Relaxed structures from a DFT study of interstitial Ar in GaAl7N8 (Cm)

They can include metastable forms and reference structures, such as a clean host or a free molecule. Learned potentials proposed many of the starting structures, and made any amorphous part.

A periodic cell (Al28ArGa4N32), relaxed in r2SCAN with forces of up to 0.21 eV/Å left:
65
Lattice="-5.0094 -6.2314 -5.3961 5.0094 -6.2314 5.3961 -5.0098 -6.2314 5.3975" pbc="T T T"
Al -5 -7.779 -2.695
Al -7.462 -9.43 -1.842
N -4.361 -9.263 -1.79
Al -2.513 -9.276 -1.786
N -4.405 -6.251 -1.786
Al -2.506 -6.253 -1.801
Al -2.513 -3.227 -1.785
N -6.96 -9.411 -0.041
N -1.885 -9.37 -0.009
Ga -5.018 -9.332 0.011
Al -4.973 -6.254 0.024
N -1.968 -6.253 0.002
N -1.885 -3.134 -0.007
N -6.615 -12.485 0.085
N -2.266 -12.483 0.15
Ga -0.277 -12.483 0.069
Al -4.699 -12.485 0.164
N 0.627 -7.861 0.777
N 0.63 -4.644 0.772
Al -7.443 -10.978 0.891
N 0.624 -10.951 0.896
Al -2.449 -7.811 0.944
Al -2.444 -4.694 0.944
N 0.623 -1.551 0.897
N -4.379 -10.85 0.977
Al -2.529 -10.849 0.962
N -4.392 -7.758 0.995
Al 0.29 -7.957 2.599
N -1.608 -7.876 2.638
N -1.599 -4.615 2.635
Al 0.3 -4.546 2.597
Al -4.995 -14.07 2.724
N -1.883 -14.058 2.72
N -6.885 -14.009 2.706
N -6.885 -10.959 2.708
Al 0.008 -10.957 2.699
Al -4.995 -10.897 2.724
N -1.885 -10.908 2.721
Al -5.288 -7.844 2.667
N -4.366 -12.484 3.526
N -4.414 -15.688 3.556
Al -2.474 -12.484 3.578
N 0.648 -9.472 3.602
N -4.411 -9.281 3.559
Al -2.456 -9.301 3.551
N 0.585 -6.252 3.576
Al 2.586 -6.255 3.576
Ar -3.382 -6.227 3.576
Al -1.313 -6.248 3.596
Ga -5.034 -12.483 5.349
Al -4.991 -15.652 5.351
N -1.874 -12.485 5.381
Ga -0.007 -9.406 5.405
Al -4.991 -9.315 5.354
N -1.948 -9.326 5.351
Al -2.532 -14.071 6.18
Al -2.531 -10.896 6.175
Al -2.433 -7.761 6.284
N 0.618 -10.979 6.39
N 0.631 -7.889 6.374
Al 2.479 -7.885 6.358
N -2.185 -14.188 7.987
N -2.193 -10.783 7.986
Al -0.284 -10.894 8.06
N -0.578 -12.486 8.978

A periodic cell (Al28ArGa4N32, charge -2), relaxed in r2SCAN with forces of up to 0.19 eV/Å left:
65
Lattice="-5.0094 -6.2314 -5.3961 5.0094 -6.2314 5.3961 -5.0098 -6.2314 5.3975" pbc="T T T"
Al -4.799 -7.933 -2.805
N -4.529 -6.219 -1.981
N -4.408 -9.458 -1.801
Al -2.556 -9.415 -1.776
Al -2.513 -6.217 -1.822
N -6.92 -12.451 0.003
Al -5.009 -12.449 0.047
N -2.004 -12.448 0.035
Ga -5.011 -9.401 0.028
N -6.929 -9.328 -0.047
N -1.912 -9.308 0.011
N -2.81 -6.194 -0.007
N -1.918 -3.118 0.015
Al -4.664 -6.216 0.183
Ga -0.333 -6.246 0.408
Al -7.57 -10.855 0.794
N 0.595 -10.849 0.772
N 0.589 -1.598 0.777
N 0.813 -7.906 0.946
Al -2.536 -7.749 0.945
Al -2.576 -4.647 0.947
N 0.772 -4.57 0.935
N -4.422 -10.974 1.048
Al -2.491 -10.875 0.966
N -4.433 -7.912 1.031
N -7.214 -14.15 2.592
N -7.214 -10.749 2.594
Al 0.216 -10.733 2.586
Al -0.051 -7.685 2.621
Al -0.045 -4.75 2.634
N -1.692 -14.078 2.661
Al -5.327 -14 2.747
Al -5.329 -10.906 2.746
N -1.679 -10.81 2.654
N -1.961 -4.633 2.741
Al -4.999 -7.828 2.764
N -1.971 -7.81 2.759
N -4.445 -15.458 3.595
Al -2.503 -15.506 3.578
Al -1.362 -12.448 3.6
N -4.449 -9.448 3.597
Al -2.507 -9.397 3.582
N 0.601 -9.21 3.596
Al 2.453 -9.248 3.62
N -4.394 -6.217 3.554
Al -2.507 -6.219 3.593
Al 2.477 -6.221 3.621
N 0.587 -6.219 3.651
N -5.671 -12.456 3.766
Ar -3.442 -12.42 3.754
Al -4.996 -15.493 5.383
Al -5.004 -9.412 5.383
N -1.937 -9.353 5.358
Ga -0.018 -9.264 5.417
Ga 4.948 -6.222 5.368
N -1.567 -12.453 5.505
Al -2.565 -7.817 6.19
Al -2.349 -13.996 6.317
Al -2.372 -10.918 6.318
N 0.552 -10.747 6.432
Al 2.51 -7.785 6.364
N 0.581 -7.695 6.443
N -1.865 -13.977 8.162
N -1.88 -10.924 8.161
Al -0.003 -10.843 8.164

A periodic cell (Al28ArGa4N32, charge -1, atomic moments summing to 0.6 μB), relaxed in r2SCAN:
65
Lattice="-5.0094 -6.2314 -5.3961 5.0094 -6.2314 5.3961 -5.0098 -6.2314 5.3975" pbc="T T T"
Al -5.007 -7.743 -2.753
Al -7.475 -9.431 -1.843
N -4.369 -9.252 -1.816
Al -2.518 -9.281 -1.795
N -4.391 -6.252 -1.777
Al -2.498 -6.252 -1.802
Al -2.518 -3.222 -1.795
N -6.931 -9.392 -0.058
N -2.584 -12.483 0.046
N -1.882 -9.373 -0.01
Ga -5.004 -9.303 -0.001
Al -4.973 -6.252 0.02
N -1.965 -6.251 0.002
N -1.882 -3.131 -0.009
N -6.541 -12.483 0.096
Al -4.593 -12.482 0.15
Ga -0.305 -12.483 0.255
N 0.628 -7.854 0.764
N 0.628 -4.648 0.765
Al -7.375 -10.964 0.889
Al -2.543 -10.869 0.942
N 0.74 -10.869 0.899
Al -2.456 -7.808 0.945
Al -2.457 -4.696 0.946
N 0.74 -1.633 0.899
N -4.402 -10.799 0.99
N -4.393 -7.736 1.015
Al 0.003 -10.991 2.644
Al 0.263 -7.96 2.58
N -1.635 -7.88 2.637
N -1.638 -4.626 2.639
Al 0.26 -4.544 2.581
Al -4.985 -14.081 2.728
N -1.905 -14.068 2.712
N -6.866 -14.011 2.723
N -6.866 -10.955 2.723
Al -4.985 -10.885 2.728
N -1.905 -10.898 2.712
Al -5.29 -7.815 2.703
N -4.359 -12.483 3.52
N 0.547 -6.252 3.482
N -4.414 -15.697 3.563
Al -2.468 -12.484 3.563
N 0.641 -9.483 3.582
N -4.413 -9.269 3.563
Al -2.465 -9.305 3.553
Al -1.321 -6.253 3.598
Al 2.552 -6.252 3.554
Ar -3.393 -6.261 3.706
Ga -5.033 -12.482 5.342
N -1.922 -9.342 5.339
Al -4.975 -15.654 5.353
N -1.874 -12.483 5.371
Ga 0.005 -9.432 5.398
Al -4.975 -9.31 5.353
Al -2.529 -14.073 6.169
Al -2.529 -10.893 6.17
Al 2.467 -7.866 6.339
Al -2.365 -7.77 6.285
N 0.616 -11 6.412
N 0.608 -7.934 6.386
N -2.176 -14.182 7.974
N -2.175 -10.784 7.974
Al -0.28 -10.921 8.1
N -0.611 -12.484 9.091

A periodic cell (Al28ArGa4N32, charge +1, atomic moments summing to 0.8 μB), relaxed in r2SCAN with forces of up to 0.14 eV/Å left:
65
Lattice="-5.0094 -6.2314 -5.3961 5.0094 -6.2314 5.3961 -5.0098 -6.2314 5.3975" pbc="T T T"
Al -4.996 -7.782 -2.694
Al -7.466 -9.416 -1.838
N -4.356 -9.278 -1.803
Al -2.508 -9.285 -1.778
N -4.4 -6.253 -1.792
Al -2.501 -6.252 -1.805
Al -2.508 -3.217 -1.779
N -6.956 -9.399 -0.031
N -1.881 -9.369 -0.004
Ga -5.012 -9.343 0.002
Al -4.973 -6.252 0.011
N -1.965 -6.252 0
N -1.882 -3.135 -0.006
N -6.64 -12.484 0.075
N -2.219 -12.483 0.092
Ga -0.266 -12.487 0.128
Al -4.743 -12.484 0.169
N 0.633 -7.859 0.795
N 0.634 -4.645 0.794
Al -7.444 -10.969 0.892
N 0.624 -10.948 0.89
Al -2.451 -7.808 0.938
Al -2.45 -4.696 0.936
N 0.626 -1.559 0.892
N -4.373 -10.864 0.973
Al -2.525 -10.853 0.954
N -4.387 -7.761 0.978
Al 0.243 -7.957 2.597
Al -5.259 -7.895 2.63
N -1.639 -4.629 2.647
Al 0.248 -4.546 2.597
Al -4.992 -14.061 2.723
N -1.88 -14.052 2.709
N -6.884 -14.02 2.704
Al 0.013 -10.955 2.701
N -6.884 -10.946 2.704
Al -4.992 -10.908 2.724
N -1.88 -10.914 2.711
N -1.645 -7.869 2.651
N -4.365 -12.485 3.535
N -4.411 -15.679 3.562
Al -2.473 -12.484 3.58
N 0.652 -9.457 3.589
N -4.41 -9.29 3.563
Al -2.458 -9.317 3.559
Al -1.335 -6.25 3.594
N 0.555 -6.252 3.578
Al 2.502 -6.252 3.577
Ar -3.426 -6.231 3.608
Al -4.989 -15.642 5.358
Ga -5.032 -12.483 5.355
N -1.872 -12.482 5.383
Ga -0.003 -9.395 5.395
Al -4.99 -9.325 5.357
N -1.946 -9.336 5.364
Al -2.526 -14.057 6.187
Al -2.526 -10.907 6.188
Al 2.484 -7.883 6.348
Al -2.434 -7.766 6.288
N 0.622 -10.975 6.374
N 0.636 -7.874 6.367
N -2.145 -14.134 8.02
N -2.148 -10.832 8.022
Al -0.255 -10.844 8.025
N -0.48 -12.489 8.95

A periodic cell (Al28ArGa4N32, charge +3, atomic moments summing to 0.7 μB), relaxed in r2SCAN with forces of up to 0.30 eV/Å left:
65
Lattice="-5.0094 -6.2314 -5.3961 5.0094 -6.2314 5.3961 -5.0098 -6.2314 5.3975" pbc="T T T"
Al -5.008 -7.697 -2.799
Al -2.656 -9.335 -2.309
Al -7.422 -9.344 -1.958
N -4.445 -9.285 -1.969
N -4.381 -6.226 -1.819
Al -2.498 -6.247 -1.802
Al -2.468 -3.107 -1.793
Ga -5.089 -9.05 -0.185
Ar -1.575 -9.196 -0.106
N -7.033 -9.331 -0.017
N -1.923 -6.217 -0.002
N -1.833 -3.119 -0.022
Ga 0.034 -6.266 0.053
N -3.904 -10.251 0.577
N 0.742 -10.901 0.926
N -4.466 -7.631 0.929
Al -2.463 -4.618 0.863
N 0.655 -4.646 0.917
N 0.67 -1.571 0.871
Al -7.368 -10.994 0.968
N 0.736 -7.8 0.964
Al -2.684 -7.387 1.147
N -4.388 -11.405 1.191
Al -2.529 -11.322 1.161
N -6.867 -13.999 2.647
N -1.872 -13.981 2.645
Al -4.947 -14.047 2.693
Al 0.084 -10.887 2.691
Al -5.009 -7.793 2.747
N -1.864 -7.78 2.714
Al 0.056 -7.801 2.698
N -1.86 -4.696 2.654
Al 0.006 -4.706 2.669
N -6.88 -10.916 2.754
N -1.816 -10.927 2.763
Al -5.032 -10.984 2.898
N -4.335 -6.225 3.532
N -4.297 -15.595 3.556
N -4.361 -12.54 3.65
Al -2.474 -12.497 3.645
N -4.378 -9.37 3.573
Al -2.484 -9.358 3.578
N 0.657 -9.341 3.554
Al -2.456 -6.195 3.62
N 0.625 -6.223 3.603
Al 2.523 -6.214 3.6
Al -4.101 -15.573 5.385
N -1.851 -12.452 5.391
Al 0.015 -12.36 5.352
N -1.936 -9.352 5.38
Ga 0.013 -9.383 5.372
Al -4.949 -9.343 5.389
Al -0.001 -6.419 5.351
N 3.138 -6.267 5.37
Ga -4.933 -6.212 5.36
N -1.849 -6.243 5.371
Al -2.477 -10.928 6.236
Al -2.467 -7.768 6.227
Al 2.537 -7.845 6.248
N 0.665 -10.919 6.306
N 0.655 -7.853 6.307
Al -2.395 -13.912 6.387
N -1.861 -14.005 8.146
N -1.866 -10.91 8.06
Al 0.058 -10.903 8.076

A periodic cell (Al28ArGa4N32, charge +2), relaxed in r2SCAN with forces of up to 0.17 eV/Å left:
65
Lattice="-5.0094 -6.2314 -5.3961 5.0094 -6.2314 5.3961 -5.0098 -6.2314 5.3975" pbc="T T T"
Al -4.961 -7.744 -2.641
Al -2.481 -9.351 -1.853
Al -7.483 -9.344 -1.809
N -4.371 -9.342 -1.797
Al -2.323 -6.376 -1.695
N -4.207 -6.288 -1.728
Al -2.293 -2.964 -1.684
N -1.847 -9.308 -0.056
Ga -9.957 -12.455 0.021
N -6.91 -9.32 -0.007
Ga -4.991 -9.26 0.02
Al -4.973 -6.229 0.005
N -1.942 -6.235 0.111
N -1.889 -3.1 0.124
Al -0.024 -3.086 0.148
Ga -0.031 -6.244 0.161
Al -2.47 -10.889 0.565
Al -7.398 -10.905 0.795
N 0.731 -10.869 0.924
Al -2.486 -7.808 0.943
Al -2.524 -4.664 0.949
N -4.433 -10.921 1.027
N 0.635 -7.841 0.98
N -4.373 -7.743 0.971
N 0.633 -4.634 0.973
N 0.633 -1.554 0.978
N -3.222 -10.869 2.171
N -6.885 -14.076 2.661
Al -5.034 -14.094 2.715
N -1.887 -13.963 2.73
N -7.013 -10.905 2.738
N -1.887 -7.841 2.729
Al -5.04 -7.698 2.717
N -1.875 -4.664 2.724
Al 0.013 -4.663 2.744
Al 1.047 -10.898 2.76
Al 0.048 -7.826 2.76
Al -5.076 -10.905 2.86
Ar -1.163 -10.883 3.139
Al 2.5 -6.219 3.542
N -4.367 -15.589 3.618
Al -2.78 -12.612 3.632
N 0.835 -9.273 3.641
Al -2.819 -9.198 3.595
N -4.337 -6.21 3.584
Al -2.446 -6.226 3.592
N 0.605 -6.22 3.635
N -4.627 -12.543 3.681
N -4.673 -9.255 3.712
N -1.935 -12.458 5.339
N -1.998 -9.343 5.319
N 3.099 -6.258 5.338
Al -4.935 -15.576 5.417
Ga 0.014 -9.333 5.395
Al 0.032 -6.297 5.424
N -1.843 -6.248 5.394
Al -2.496 -14.008 6.304
Al -2.493 -10.899 6.289
N 0.589 -10.927 6.327
Al -2.494 -7.789 6.296
Al 2.519 -7.766 6.339
N 0.636 -7.761 6.367
N -1.877 -13.949 8.06
N -1.877 -10.904 8.085
Al 0.027 -10.9 8.117

A periodic cell (Al28ArGa4N32, charge +1, atomic moments summing to 0.8 μB), relaxed in r2SCAN with forces of up to 0.29 eV/Å left:
65
Lattice="-5.0094 -6.2314 -5.3961 5.0094 -6.2314 5.3961 -5.0098 -6.2314 5.3975" pbc="T T T"
Al -5.007 -7.802 -2.69
N -4.377 -9.356 -1.798
Al -2.437 -9.344 -1.772
N -4.39 -6.314 -1.748
Al -2.54 -6.295 -1.746
N -7.241 -9.255 -0.061
Ga -5.289 -9.253 -0.111
N -1.64 -9.267 -0.061
Al -5.002 -6.248 0.021
N -1.946 -6.225 0.019
N -1.898 -3.086 0.032
Al 0 -3.136 0.007
N -5.475 -10.981 0.853
Al -7.511 -10.903 0.898
Al -1.367 -10.884 0.903
N 0.544 -10.874 0.907
N -4.403 -7.834 0.881
Al -2.449 -7.822 0.871
Al -2.498 -4.657 0.896
N 0.622 -4.633 0.93
N 0.621 -1.646 0.945
N 0.628 -7.722 0.952
Ar -3.44 -10.559 1.184
N -6.897 -14.004 2.696
Al -5.003 -13.973 2.662
N -1.889 -13.993 2.689
Al -5.005 -7.821 2.665
N -1.904 -7.819 2.679
Al -0.005 -7.767 2.699
N -1.882 -4.663 2.692
Al 0.017 -4.666 2.705
N -7.168 -10.9 2.811
Al -5.286 -10.918 2.796
N -1.607 -10.902 2.817
Al 0.269 -10.9 2.866
N -4.404 -15.554 3.471
Al -2.545 -15.554 3.491
N -4.382 -12.405 3.52
N -4.38 -6.239 3.456
Al -2.515 -6.244 3.503
Al -2.427 -12.422 3.595
N -4.437 -9.389 3.584
Al -2.452 -9.379 3.608
N 0.648 -9.251 3.608
N 0.591 -6.213 3.621
Al 2.52 -6.204 3.625
Al 2.497 -9.264 3.658
Al -4.75 -15.429 5.297
Ga -4.84 -6.375 5.289
N -2.105 -6.315 5.334
Al -0.193 -6.324 5.311
Ga -5.01 -12.421 5.39
N -1.891 -12.443 5.413
N -1.944 -9.351 5.412
Ga 0.002 -9.328 5.417
N 3.217 -6.227 5.378
Al -2.532 -13.933 6.336
Al -2.5 -10.901 6.31
N 0.621 -10.935 6.294
Al -2.529 -7.844 6.329
N 0.62 -7.686 6.288
Al 2.536 -7.727 6.292
N -1.886 -14 8.104
N -1.907 -10.9 8.1
Al -0.018 -10.896 8.056

A periodic cell (Al28ArGa4N32, charge +1, atomic moments summing to 0.8 μB), relaxed in r2SCAN with forces of up to 0.18 eV/Å left:
65
Lattice="-5.0094 -6.2314 -5.3961 5.0094 -6.2314 5.3961 -5.0098 -6.2314 5.3975" pbc="T T T"
Al -5.036 -7.713 -2.734
N -4.612 -9.255 -1.784
N -4.404 -6.212 -1.829
Al -2.506 -6.239 -1.839
Al -7.325 -9.195 -1.721
Al -2.708 -9.245 -1.742
N -1.931 -6.307 -0.064
N -1.883 -3.015 -0.065
N -1.906 -9.353 -0.048
Al -4.947 -6.185 -0.021
N -6.895 -12.472 0.115
Al -5.038 -12.479 0.101
N -6.953 -9.32 0.086
Ga -5.036 -9.326 0.095
Al -2.236 -4.657 0.719
N 0.325 -4.643 0.801
Al -7.531 -10.901 0.929
N -4.376 -10.931 0.924
Al -2.486 -10.892 0.888
N 0.599 -10.874 0.903
Al -2.507 -7.802 0.892
N 0.628 -7.83 0.907
N -4.4 -7.717 0.932
N 0.617 -1.586 0.914
N -6.907 -14.074 2.715
Al -4.976 -14.076 2.703
N -1.887 -13.94 2.661
N -6.901 -10.897 2.71
Al -5.006 -10.91 2.7
N -1.891 -10.897 2.68
Al 0.003 -10.898 2.682
N -1.875 -7.875 2.653
Al -0.025 -7.873 2.659
Al -4.954 -7.752 2.724
N -1.964 -4.655 2.705
Al -0.003 -4.663 2.698
N 2.046 -4.612 2.715
N -4.378 -12.48 3.519
N 0.632 -9.362 3.542
N -4.226 -15.556 3.607
Al -2.491 -12.426 3.579
Al -2.51 -9.37 3.575
N -4.409 -9.347 3.566
Al 2.518 -9.319 3.563
N -4.105 -6.32 3.621
Al -2.226 -6.372 3.687
N 0.319 -6.316 3.651
Al 2.211 -6.295 3.655
Al -4.975 -15.592 5.348
Ga -5.034 -12.554 5.316
Al -5.039 -9.268 5.327
Ga -4.978 -6.222 5.346
N 3.043 -6.203 5.334
N -1.923 -12.397 5.41
N -1.969 -9.381 5.408
Ga 0.039 -9.383 5.394
Al -2.795 -10.88 6.19
N 0.895 -10.922 6.197
Al -2.496 -13.972 6.325
Al -2.505 -7.813 6.326
N 0.616 -7.784 6.323
Al 2.503 -7.762 6.281
Ar -0.933 -11.251 7.885
N -1.912 -13.936 8.124
Al 1.144 -10.914 8.082

A periodic cell (Al28ArGa4N32), relaxed in r2SCAN with forces of up to 0.21 eV/Å left:
65
Lattice="-5.0094 -6.2314 -5.3961 5.0094 -6.2314 5.3961 -5.0098 -6.2314 5.3975" pbc="T T T"
Al -5.019 -7.819 -2.658
N -4.406 -9.433 -1.862
Al -2.452 -9.404 -1.822
N -4.427 -6.225 -1.822
Al -2.525 -6.224 -1.804
Ga -5.028 -9.391 -0.03
N -1.915 -9.378 -0.018
N -6.977 -9.341 0.008
Al -0.017 -9.301 0.024
N -1.95 -6.225 -0.005
Ga 0.005 -6.228 0.025
Al -0.014 -3.15 0.026
N -1.911 -3.073 -0.017
Al -5.295 -12.457 0.059
N -1.705 -12.458 0.08
Ga -9.783 -12.457 0.205
N -7.201 -12.458 0.194
N -4.403 -7.77 0.794
Al -2.553 -7.817 0.799
Al -2.552 -4.633 0.799
N -4.417 -10.986 0.903
Al -2.47 -10.94 0.901
Al -7.563 -10.834 0.985
N 0.604 -10.771 0.983
N 0.59 -7.792 1.006
N 0.591 -4.662 1.004
N 0.604 -1.68 0.986
Al -4.731 -7.93 2.616
N -2.219 -7.931 2.617
N -2.22 -4.525 2.618
N -6.922 -14.024 2.743
Al -5.029 -13.979 2.711
N -1.9 -13.992 2.719
N -6.919 -10.887 2.743
Al -5.027 -10.934 2.711
N -1.898 -10.923 2.717
Al -0.007 -10.862 2.737
Al -0.306 -7.813 2.683
Al -0.306 -4.639 2.682
N 0.606 -9.249 3.534
Ar 1.618 -6.217 3.541
Al -2.563 -15.479 3.627
N -4.394 -12.457 3.581
Al -2.504 -12.456 3.614
Al -2.56 -9.438 3.628
Al 2.557 -9.278 3.577
N -4.434 -6.228 3.567
Al -2.435 -6.228 3.614
N -0.59 -6.226 3.616
N -4.416 -15.467 3.651
N -4.414 -9.446 3.651
N -1.935 -12.458 5.417
Al -0.033 -12.458 5.365
N -1.965 -9.343 5.405
Ga -0.017 -9.293 5.366
N 0.608 -10.914 6.189
N 0.592 -7.697 6.301
Al 2.539 -7.743 6.298
Al -2.472 -14.012 6.359
Al -2.47 -10.903 6.358
Al -2.554 -7.85 6.381
N -1.619 -14.091 8.046
N -1.614 -10.821 8.045
Al 0.283 -10.754 8.012
Al -1.329 -12.457 8.995

A periodic cell (Al28ArGa4N32, charge +4, atomic moments summing to 1.4 μB), relaxed in r2SCAN with forces of up to 0.96 eV/Å left:
65
Lattice="-5.0094 -6.2314 -5.3961 5.0094 -6.2314 5.3961 -5.0098 -6.2314 5.3975" pbc="T T T"
Al -4.968 -7.788 -2.633
Al -7.49 -9.329 -1.773
N -4.311 -9.288 -1.789
Al -2.428 -9.286 -1.789
N -4.327 -6.23 -1.743
Al -2.406 -6.187 -1.74
N -6.875 -12.415 0.033
Al -4.995 -12.436 0.007
N -6.936 -9.281 0.018
Ga -5.005 -9.269 0.005
N -1.856 -9.304 0.031
N -1.91 -6.174 0.054
N -1.779 -3.074 0.066
Al 0.113 -3.062 0.178
Al -2.573 -10.887 0.65
N -4.399 -10.889 0.879
Al -7.403 -10.841 0.913
N 0.702 -10.83 0.88
N 0.654 -7.759 0.935
N -4.357 -7.699 0.903
Al -2.505 -7.749 0.882
Al -2.442 -4.61 0.946
N 0.654 -4.623 0.993
N 0.645 -1.489 0.994
N -2.149 -11.212 2.498
Al 0.222 -11.172 2.54
Al -0.168 -7.305 2.474
Al -4.899 -7.632 2.649
N -1.846 -14.029 2.729
N -6.81 -10.879 2.722
Al -4.878 -10.944 2.658
N -1.935 -7.656 2.719
N -1.839 -4.612 2.733
N -6.845 -13.953 2.755
Al -4.971 -13.965 2.781
Al 0.05 -4.56 2.769
N -1.358 -10.328 3.067
N -4.379 -15.529 3.626
N -4.356 -12.434 3.614
Al -6.606 -9.297 3.638
N -4.475 -9.289 3.633
N -4.33 -6.167 3.601
N 0.638 -6.161 3.615
Al 2.553 -6.208 3.569
Al -2.532 -12.651 3.725
Ar 0.921 -9.139 3.687
Al -2.477 -6.09 3.658
Al -2.568 -9.025 3.782
Al -4.968 -15.521 5.418
Ga -4.993 -12.371 5.402
N -1.865 -12.41 5.43
Al 0.034 -12.401 5.429
N 3.086 -6.233 5.363
N -2.008 -9.248 5.527
Ga -0.184 -9.292 5.945
Al -2.447 -13.983 6.347
Al 2.568 -7.766 6.327
Al -2.499 -10.897 6.364
N 0.652 -10.886 6.368
N 0.659 -7.695 6.375
Al -2.503 -7.644 6.414
N -1.774 -13.957 8.098
N -1.848 -10.862 8.126
Al 0.039 -10.87 8.183
Ga 0.013 -12.443 10.777

A periodic cell (Al28ArGa4N32, charge +3, atomic moments summing to 0.7 μB), relaxed in r2SCAN with forces of up to 0.43 eV/Å left:
65
Lattice="-5.0094 -6.2314 -5.3961 5.0094 -6.2314 5.3961 -5.0098 -6.2314 5.3975" pbc="T T T"
Al -4.981 -7.812 -2.63
N -4.323 -9.316 -1.797
Al -2.437 -9.297 -1.778
N -4.339 -6.254 -1.764
Al -2.423 -6.176 -1.761
N -6.879 -12.415 0.035
Al -4.991 -12.436 0.012
N -6.939 -9.29 0.025
Ga -5.001 -9.295 0.007
N -1.857 -9.304 0.034
N -1.919 -6.169 0.036
N -1.762 -3.071 0.074
Al 0.129 -3.066 0.174
Al -2.529 -10.878 0.769
N -4.376 -10.903 0.882
N 0.689 -10.856 0.877
Al -7.421 -10.847 0.931
N 0.65 -7.772 0.943
N -4.362 -7.703 0.885
Al -2.509 -7.742 0.869
Al -2.444 -4.606 0.938
N 0.643 -4.638 0.99
N 0.632 -1.488 0.997
Al 0.043 -11.279 2.479
Al -0.184 -7.384 2.502
N -2.072 -11.024 2.617
Al -4.887 -7.629 2.638
N -1.861 -14.013 2.735
N -6.78 -10.882 2.718
Al -4.847 -10.944 2.662
N -1.98 -7.649 2.703
N -1.859 -4.606 2.734
N -6.856 -13.96 2.753
Al -4.975 -13.972 2.776
Al 0.031 -4.588 2.76
N -1.11 -10.13 3.188
N -4.389 -15.535 3.629
Al -2.492 -15.545 3.629
N -4.345 -12.447 3.606
Al -6.572 -9.293 3.633
N -4.498 -9.276 3.636
N -4.338 -6.159 3.589
N 0.617 -6.182 3.607
Al 2.542 -6.204 3.584
Al -2.5 -12.552 3.68
Al -2.554 -9.133 3.712
Ar 1.057 -9.084 3.713
Al -2.485 -6.099 3.657
Al -4.969 -15.536 5.425
Ga -4.994 -12.392 5.395
N -1.868 -12.406 5.425
Al 0.03 -12.402 5.407
N 3.07 -6.224 5.381
N -2.066 -9.257 5.529
Ga -0.219 -9.303 5.875
Al -2.445 -13.977 6.34
Al 2.561 -7.77 6.333
Al -2.511 -10.905 6.368
N 0.643 -10.882 6.351
Al -2.515 -7.652 6.405
N 0.642 -7.716 6.366
N -1.759 -13.94 8.092
N -1.856 -10.865 8.128
Al 0.032 -10.865 8.168
Ga 0 -12.454 10.756

A periodic cell (Al56ArGa8N64), relaxed in r2SCAN:
129
Lattice="-10.0192 -6.2314 0.0014 10.0192 -6.2314 -0.0014 -0.0004 -6.2314 10.7936" pbc="T T T"
Ga -5.004 -9.323 0.005
N -6.945 -6.234 0.001
Al -5.03 -6.232 0.034
N -1.946 -6.232 0.014
Ga -5.005 -3.141 0.005
Al 2.415 -10.886 0.84
Al -7.604 -7.812 0.841
N 0.685 -7.835 0.849
N 0.686 -4.631 0.849
Al -2.508 -10.896 0.909
N 0.534 -10.872 0.882
Al -2.489 -7.787 0.936
Al 2.564 -7.796 0.866
N 5.61 -7.768 0.925
Al 7.511 -7.801 0.908
Al -2.491 -4.678 0.936
Al 2.565 -4.671 0.867
N 5.611 -4.697 0.924
N 0.535 -1.594 0.882
N -4.403 -7.738 0.987
N -4.404 -4.725 0.987
N 2.877 -10.765 2.589
N -7.143 -7.932 2.591
N -1.677 -7.861 2.647
Al 0.167 -7.932 2.601
N -1.68 -4.605 2.647
Al 0.164 -4.532 2.601
Al 0.021 -14.004 2.702
Al -5.008 -10.896 2.705
N -1.904 -10.9 2.702
Al 0.022 -10.924 2.703
Al 4.734 -10.876 2.673
Al -5.286 -7.823 2.675
N 3.088 -7.77 2.701
Al 5.01 -7.803 2.704
N 8.115 -7.798 2.7
N 3.09 -4.696 2.701
Al -2.483 -12.465 3.598
N 0.587 -12.464 3.595
Al 2.562 -12.464 3.578
Al -7.535 -9.372 3.617
N 0.623 -9.376 3.611
N 5.587 -9.403 3.568
Al 7.526 -9.377 3.565
N -4.431 -9.295 3.57
Al -2.492 -9.322 3.566
Al 2.483 -9.325 3.617
N -5.594 -6.233 3.59
Ar -3.414 -6.234 3.633
Al -1.379 -6.234 3.61
N 0.54 -6.232 3.592
Al 2.511 -6.233 3.589
N 5.623 -6.234 3.557
N 0.624 -3.089 3.61
N -1.913 -12.465 5.4
Al 0.021 -12.464 5.393
N 3.12 -9.372 5.399
Al 5.029 -9.388 5.384
N 8.029 -9.374 5.386
Ga 9.976 -9.363 5.41
N -6.899 -9.325 5.4
Al -4.99 -9.31 5.386
N -1.991 -9.323 5.388
Ga -0.044 -9.333 5.412
N 3.025 -6.233 5.396
Ga 5.01 -6.233 5.395
N 2.787 -12.464 5.544
Ga 4.713 -12.464 5.481
N -1.644 -6.234 5.503
Al 0.214 -6.233 5.573
Al 2.412 -14.055 6.343
Al -2.506 -14.023 6.297
N 0.533 -14.02 6.337
Al -7.453 -10.872 6.32
N -4.409 -10.863 6.314
Al -2.506 -10.906 6.297
N 0.533 -10.908 6.337
Al 2.412 -10.873 6.343
N 5.624 -10.928 6.296
Al 7.537 -10.947 6.295
N -4.395 -7.769 6.298
Al -2.482 -7.75 6.298
Al 2.566 -7.826 6.32
N 5.61 -7.835 6.312
N 0.691 -7.813 6.367
N 0.692 -4.652 6.367
Al 0 -17.129 8.112
Al -4.998 -14.023 8.107
N -1.927 -14.016 8.105
Al -0.033 -14.021 8.106
N 3.102 -14.038 8.101
N -6.891 -10.905 8.107
Al -4.998 -10.905 8.107
N -1.927 -10.913 8.105
Al -0.033 -10.908 8.106
N 3.102 -10.891 8.1
Al 5.003 -10.906 8.086
N 8.119 -10.906 8.097
Al -5.016 -7.791 8.088
N -1.901 -7.791 8.099
Al 0 -7.8 8.111
N 3.128 -7.792 8.107
N 0.616 -12.465 8.944
N 0.621 -6.233 8.946
Al -2.505 -15.581 8.991
N 0.585 -15.575 8.989
Al 2.495 -15.58 8.981
Al -7.497 -12.464 8.989
N -4.426 -12.464 9.02
Al -2.527 -12.465 9.008
Al 2.519 -12.464 8.978
N 5.594 -12.464 8.98
Al 7.492 -12.464 8.979
N 0.585 -9.354 8.989
N 5.629 -9.352 8.954
N -4.39 -9.344 8.955
Al -2.506 -9.348 8.991
Al 2.494 -9.349 8.981
N -1.929 -15.565 10.79
Al -0.028 -15.577 10.764
N 3.066 -15.587 10.755
Ga 0.011 -12.464 10.779
N 3.135 -12.465 10.774
Al 5.034 -12.464 10.784
N 8.014 -12.464 10.781
Ga 9.958 -12.464 10.766
N -1.928 -9.363 10.789
Al -0.026 -9.352 10.764
N 3.067 -9.342 10.755
